First-principles data

[PBE0-D3(BJ)/SMD//B3LYP-D4 with 12 explicit outer waters] [Mn(C6H5O2)(H2O)4]⁺(aq) = [Mn(C6H4O2)(H2O)4](aq) + H⁺(aq), ligand, in any protonation state: catecholate (remark: the same calculation in ωB97M-V/SMD missed its lab check; the method's mean absolute error on like measurements is 2.2 log units): pK_a at 25 °C = 3.6
[r²SCAN+rVV10] MgSiO3 (amorphous), one triplet O2 molecule, min.-energy site, 1 cell, d(center–nearest atom) = 2.25 Å in pristine glass, min. contact d(O···Mg) = 2.48 Å (remark: not checked against measurements; a learned potential made the glass; the search can miss sites where the gas takes an electron or reacts): ΔE_sol (free gas → dissolved state, negative if exothermic) = 0.29 eV, ZPE correction to E_sol = 0.04 eV
[r²SCAN] V_O defect in the interface region of a-La2O3 on a-HfO2, 5.7 Å into a-La2O3 from interface 1, 4 La neighbors, EF = E_VBM(a-La2O3), O2 molecule reference (remark: one site in one model; a nearby site is lower; a lower state of another sort isn't counted; not converged with the cell's size; not checked against measurements): E^f (q = +1) = 3.06 eV
[HSE06 on r²SCAN geometries] amorphous In-Zn oxide (In:Zn = 5:1), O atom (neighbours In at 2.08 Å (which has 5 O), In at 2.14 Å (5 O), In at 2.20 Å (6 O), Zn at 2.28 Å (5 O); 3.66 Å from the defect) at an O vacancy holding two H (charge 0; as two H on metals; the missing O was bonded to 3 In; nearest metals In at 1.8 Å, In at 2.2 Å, In at 2.3 Å, In at 3.1 Å and In at 3.3 Å) (remark: such values missed their lab check; a learned potential made the glass; includes a lasting rearrangement of the glass): nuclear quadrupole coupling constant C_Q of ¹⁷O = 3.73 MHz, electric field gradient asymmetry parameter = 0.42